Calculated properties

Crystal  Case  Method  Remark  Ratio of the proton's diffusivity to the deuteron's (at 100 °C)  Ratio of the proton's diffusivity to the deuteron's (at 200 °C)  Ratio of the proton's diffusivity to the deuteron's (at 300 °C)  Ratio of the proton's diffusivity to the deuteron's (at 400 °C)
interstitial H in amorphous In-Ga-Zn oxide (In:Ga:Zn = 2:1:3)  162-atom sample no. 6  r2SCAN + transition-state theory  a learned potential made the glass; not checked against measurements  1.9  1.8  1.8  1.7
interstitial hydrogen in amorphous indium gallium zinc oxide (In:Ga:Zn = 1:4:1)  174-atom sample no. 1  r2SCAN + transition-state theory  a learned potential made the glass; not checked against measurements  1.5  1.4  1.4  1.3